First-principles data

With DFT-r2SCAN, we obtain for wurtzite-structure GaN alloyed with Sc at 50% cation-site occupancy, Sc atoms filling entire columns along c (unstrained Ga₂₄Sc₂₄N₄₈ supercell) (remark: the same calculation in r2SCAN+rVV10 missed its lab check) an electronic dielectric constant in the basal plane of 5.86 and an out-of-plane optical dielectric constant (parallel to c) of 5.99. With DFT-HSE06, we obtain for Y-substituted wurtzite Zn₀.₆₇Mg₀.₃₃O (cation-site fraction 8.33%) with compensating cation vacancies (cation-site fraction 4.17%) (unstressed, disorder represented by a single Zn₂₆Mg₁₆Y₄O₄₈ quasirandom cell) (remark: the same calculation in r2SCAN+rVV10 missed its lab check) an electronic dielectric constant in the basal plane of 3.32 and an out-of-plane optical dielectric constant (parallel to c) of 3.39.